Computed values

OsZr intermetallic (Pm-3m), neutral Os monovacancy, 32-atom cell, Zr-rich
functional: PBE
E_form: 0.3 eV

ordered ZnS0.6Se0.4 (Cm), neutral Zn monovacancy (site 5 of 5), 30-atom cell
functional: PBE
remark: doubtful
total spin magnetic moment of the cell: 0.331 μ_B
largest single-site spin moment (m_max): 0.040 μ_B

Ta2AgAl5 intermetallic (P4/mmm), Cu-on-Ag substitution, 1 in 4
functional: PET-MAD-S 1.6 (machine-learned potential)
substitution energy: -0.9 eV

Pd3BiSbSe2 (C2/m)
functional: PET-OMAD-S (machine-learned potential)
bulk modulus K: 73 GPa

Ga2Se3 (gallium selenide) (R-3c)
functional: PET-OMAD-S (machine-learned potential)
enthalpy of formation: -0.4 eV atom⁻¹
experimental value: Ga2Se3 (cubic, F-43m): formation enthalpy -408.8 kJ/mol (298 K)

ZnCd3SSeTe2 (Pmm2)
functional: PBE
polycrystalline longitudinal elastic wave velocity v_l: 3.518 km/s
polycrystalline transverse sound velocity: 1.758 km/s
elastic-constant Debye temperature T_D: 188.4 K

TiSb2, (101) film, about 11 Å thick, with Sn for the outermost Sb
functional: r2SCAN
vacuum work function: 4.1 eV

Zr3C2N (P-31m)
functional: PBEsol
density of states within about 0.4 eV of the Fermi energy: 0.334 states/eV per atom